Simulation summary

Q: What does r²SCAN give for Ti$_{Ca}$ (next to 3 Ca, 1 Mg and 12 Pd) in rhombohedral Ca$_{3}$MgPd$_{8}$ (space group R3m) (sublattice concentration 1/12)?
A: The substitution energy E$_{sub}$ is 1.56 eV.

Q: What does r²SCAN give for orthorhombic Ca$_{2}$ZnO$_{3}$ (space group Immm)?
A: The CBM effective mass is 0.38 m_0.

Q: What does AM05 give for rhombohedral Zn$_{7}$S$_{4}$Te$_{3}$ (space group R3m)?
A: The calculated largest gap near E$_{F}$ is 0.412 eV and the calculated highest occupied to lowest unoccupied eigenvalue gap is 0.412 eV.

Q: What does r²SCAN give for tetragonal ScCoFeGe$_{2}$ (space group I-4m2)?
A: The E$_{form}$ is -0.33 eV atom⁻¹.

Q: What does SOGGA give for V$_{Sc}^{×}$ (4-fold site) in monoclinic La$_{3}$YSc$_{2}$O$_{9}$ (space group Cm) (45-atom supercell) (remark: doubtful: the moment doesn't fit the electron count, so bands are partly filled on this k-mesh)?
A: The total magnetic moment per cell is 1.992 μB and the maximum spin magnetic moment on a single atom is 0.439 μB.

Q: What does GGA-PBEsol give for a slab model of the (110) surface of La$_{3}$CuO$_{6}$ (thickness ≈ 10 Å, indices referred to the ordered cell, S substituted for the outermost O)?
A: The electron affinity (EA) is 5.17 eV.

Q: What does HSE give for the monoclinic Bi$_{3}$AsSe$_{2}$(010) surface (space group C2/c) (thickness t = 13.8 Å) (remark: doubtful: it includes the strain energy of another functional's geometry)?
A: The surface energy per unit area is 0.11 J m-2.

Q: What does PET-MAD-S 1.6 (machine-learned potential) give for hexagonal CaYPt$_{4}$Sn$_{2}$ (space group P-6m2)?
A: The mean atomic volume is 20.4 Å3/atom.